DFT results

With ωB97M-V/SMD//B3LYP-D4, we obtain for the intermediate in the aqueous cleavage of the Ge-O bond of Ge(SiH3)3-OH (a cluster model of SiGe) by HCl (3 further explicit waters, etchant at 1 mol/L, its parts already together, associative path; at this point: adduct) a Wiberg bond index (WBI) for the Ge-O bond to the departing group of 0.16, an intrinsic atomic orbital (IAO) charge on the Ge center of 0.14 e, an IAO atomic charge on the departing O atom of -0.77 e and a new-bond Ge–Cl Wiberg index of 0.61.